crystal & symmetry & case & method & remark & result \\
\hline
(1 1 0) BaIr$_2$Si$_2$ surface & No. 14 & - & RPBE & on (110), next to Ir & E$_a$(CH$_4$(g) dissociative adsorption, RPBE) 0.991 eV; CH$_4$ dissociation TS energy (RPBE) 0.99 eV \\
SrZr3N4 & I4/mmm & (100) surface & RPBE & on (100), C next to Zr, H to N, Sr and Zr & E$_a$(CH$_4$(g) dissociative adsorption, RPBE) 1.074 eV; CH$_4$ dissociation TS energy (RPBE) 1.07 eV \\
chalcopyrite MgSiAs2 & I-42d & (110) surface & RPBE & on (110), C next to Si, H to As and Si & E$_a$(CH$_4$(g) dissociative adsorption, RPBE) 1.738 eV; CH$_4$ dissociation TS energy (RPBE) 1.74 eV \\
LaRu2B2 & Fddd & (111) surface & RPBE & on (111), next to Ru & E$_a$(CH$_4$(g) dissociative adsorption, RPBE) 0.783 eV; CH$_4$ dissociation TS energy (RPBE) 0.78 eV \\
(1 0 3) PrNi$_5$B$_2$ surface & No. 71 & - & RPBE & on (103), next to Ni & E$_a$(CH$_4$(g) dissociative adsorption, RPBE) 0.982 eV; CH$_4$ dissociation TS energy (RPBE) 0.98 eV \\
(10$\bar{1}$0) NbS surface & No. 187 & - & RPBE & on the Nb side of (10−10), next to Nb & E$_a$(CH$_4$(g) dissociative adsorption, RPBE) 0.81 eV; CH$_4$ dissociation TS energy (RPBE) 0.81 eV; final-state energy E$_{FS}$ for CH$_4$ dissociation (adjacent fragments, RPBE) -0.21 eV \\
(10$\bar{1}$4) Sc$_2$Rh$_3$Ga surface & No. 164 & - & RPBE & on (10−14), next to Rh & E$_a$(CH$_4$(g) dissociative adsorption, RPBE) 0.929 eV; CH$_4$ dissociation TS energy (RPBE) 0.93 eV \\
(2 1 1) YMgRhIn$_3$ surface & No. 51 & - & RPBE & on (211), next to Rh & E$_a$(CH$_4$(g) dissociative adsorption, RPBE) 1.005 eV; CH$_4$ dissociation TS energy (RPBE) 1.00 eV \\
(1 1 0) LiGe$_2$N$_3$ surface & No. 36 & - & RPBE & on (110), C nearest to Ge, H to N & E$_a$(CH$_4$(g) dissociative adsorption, RPBE) 1.128 eV; CH$_4$ dissociation TS energy (RPBE) 1.13 eV \\
(1 1 0) TaPd surface & No. 129 & - & RPBE & on (110), next to Ta & E$_a$(CH$_4$(g) dissociative adsorption, RPBE) 0.746 eV; CH$_4$ dissociation TS energy (RPBE) 0.75 eV; final-state energy E$_{FS}$ for CH$_4$ dissociation (adjacent fragments, RPBE) -0.61 eV \\
(1 3 0) Ti$_3$SiO surface & No. 63 & - & RPBE & on (130), next to Ti & E$_a$(CH$_4$(g) dissociative adsorption, RPBE) 0.817 eV; CH$_4$ dissociation TS energy (RPBE) 0.82 eV; final-state energy E$_{FS}$ for CH$_4$ dissociation (adjacent fragments, RPBE) -0.01 eV \\